Calculated properties

## CuNb in Cmcm, #63
PET-MAD-S 1.6 (machine-learned potential) results
minimum optical phonon frequency ω_min at the Γ point (imaginary modes negative): 111.8 1/cm